Calculations on Si on Hf's site next to interstitial O in monoclinic HfO2 in P21/c (charge +1, spin 1/2, about C1 symmetry, nucleus: O with 1 O at 1.32 Å, 1 Si at 1.83 Å and 1 Hf at 2.68 Å, part of the defect and with the most spin) with DD-PBE0 on HSE06 geometries yield a ¹⁷O isotropic hyperfine coupling constant of -44.2 MHz, a ¹⁷O dipolar hyperfine coupling T (A∥ = a_iso + 2T) of -94.9 MHz and a net spin within the atom's Voronoi cell of 0.516 electrons.
With DD-PBE0 on HSE06 geometries, we obtain for the C_O-Sn_Si complex in low quartz (O2Si) (charge -1, spin 1/2, about C1 symmetry, nucleus: O with 2 Si at 1.60 to 1.64 Å, 2.81 Å from the atom with the most spin) a ¹⁷O isotropic hyperfine coupling constant of -9.71 MHz, a ¹⁷O dipolar hyperfine coupling T (A∥ = a_iso + 2T) of -5.15 MHz, a ¹⁷O CQ of -5.14 MHz and a net spin within the atom's Voronoi cell of 0.030 electrons.
Calculations on the N_i defect in baddeleyite (O2Zr) (charge -2, spin 1/2, about C1 symmetry, nucleus: O with 4 Zr at 2.11 to 2.27 Å, 2.67 Å from the atom with the most spin) with PBEsol on HSE06 geometries (remark: this charge is never the stable one) yield a ¹⁷O isotropic hyperfine coupling constant of -9.54 MHz, a ¹⁷O dipolar hyperfine coupling T (A∥ = a_iso + 2T) of -2.43 MHz, a ¹⁷O CQ of -0.85 MHz and a net spin within the atom's Voronoi cell of 0.014 electrons.
Calculations on the C_O defect in sapphire (Al2O3) (charge -1, spin 1/2, about C2 symmetry, nucleus: O with 4 Al at 1.80 to 2.09 Å, 2.64 Å from the atom with the most spin, mean of 2 alike) with PBEsol on HSE06 geometries yield a ¹⁷O isotropic hyperfine coupling constant of -1.47 MHz, a ¹⁷O dipolar hyperfine coupling T (A∥ = a_iso + 2T) of -1.37 MHz and a net spin within the atom's Voronoi cell of 0.007 electrons.
Calculations on the Li_Zn-N_O complex in GaInO4Zn in P2/m, No. 10 (Ga and Zn ordered in rows, charge -1, spin 1/2, on the O site with 2 Ga and 2 Zn at a mean 2.03 Å, about Cs symmetry, nucleus: O with 1 Ga at 2.00 Å and 3 In at 2.19 to 2.21 Å, 2.79 Å from the atom with the most spin, mean of 2 alike) with HSE06 hybrid DFT yield a ¹⁷O isotropic hyperfine coupling constant of -7.99 MHz, a ¹⁷O dipolar hyperfine coupling T (A∥ = a_iso + 2T) of -4.17 MHz, a ¹⁷O CQ of -1.05 MHz, a η_EFG of 0.21, a net spin within the atom's Voronoi cell of 0.022 electrons and an integrated s spin density inside the atomic PAW sphere of 0.001 electrons.
Calculations on the N_O-H_i complex in rutile GeO2 in P42/mnm, No. 136 (charge +1, spin 1/2, about Cs symmetry, nucleus: O with 3 Ge at 1.88 to 1.91 Å, 2.69 Å from the atom with the most spin, mean of 2 alike) with DD-PBE0 on HSE06 geometries yield a ¹⁷O isotropic hyperfine coupling constant of -1.63 MHz, a ¹⁷O dipolar hyperfine coupling T (A∥ = a_iso + 2T) of -2.39 MHz, a ¹⁷O CQ of 7.72 MHz and a net spin within the atom's Voronoi cell of 0.010 electrons.
Calculations on the Al_Zn-Vac_Zn complex in wurtzite OZn in P63mc, No. 186 (charge 0, spin 1/2, about C1 symmetry, nucleus: O with 4 Zn at 1.97 to 1.99 Å, 3.0 Å from the atom with the most spin) with DD-PBE0 on HSE06 geometries yield a ¹⁷O isotropic hyperfine coupling constant of -3.71 MHz, a ¹⁷O dipolar hyperfine coupling T (A∥ = a_iso + 2T) of -5.64 MHz, a ¹⁷O CQ of -0.49 MHz and a net spin within the atom's Voronoi cell of 0.030 electrons.
With HSE06 hybrid DFT, we obtain for Ti on Hf's site in HfZrO4 in Pc (polar orthorhombic phase, Hf and Zr in alternate (001) planes, charge +2, spin 1, about C1 symmetry, nucleus: O with 1 Ti at 1.90 Å, 1 Zr at 2.25 Å and 1 Hf at 2.53 Å, 2.75 Å from the atom with the most spin) (remark: a lower, rearranged state exists) a ¹⁷O isotropic hyperfine coupling constant of -25.3 MHz, a ¹⁷O dipolar hyperfine coupling T (A∥ = a_iso + 2T) of -37.5 MHz, a ¹⁷O CQ of -7.08 MHz, a η_EFG of 0.46, a net spin within the atom's Voronoi cell of 0.477 electrons and an integrated s spin density inside the atomic PAW sphere of 0.010 electrons.